Calculated properties

Calculations on the point defect Mo$_\text{Hf}^{0}$ in Hf$_2$Mo$_4$CN$_5$ (space group #5) (pure-element reservoirs, 36-atom supercell) with HSE06 (remark: doubtful: it includes the strain energy of another functional's geometry) yield an E$_f$ of 1.6 eV.
Calculations on the point defect v$_\text{Pd}^{0}$ in Pd$_6$Ga$_8$Al intermetallic (space group #148) (pure-element reservoirs, 30-atom supercell) with r²SCAN yield an E$_f$ of 1.9 eV.
Calculations on the point defect In$_\text{i}^{0}$ in MgCdIn$_4$O$_8$ (magnesium cadmium indium oxide) (space group #160) (pure-element reservoirs, 28-atom supercell) with GGA-PBEsol yield an E$_f$ of 3.7 eV.
With HSE06, we obtain for the point defect O$_\text{i}^{0}$ in La$_7$YCo$_3$ intermetallic (space group #143) (pure-element reservoirs, 33-atom supercell) (remark: doubtful: it includes the strain energy of another functional's geometry) an E$_f$ of -5.4 eV.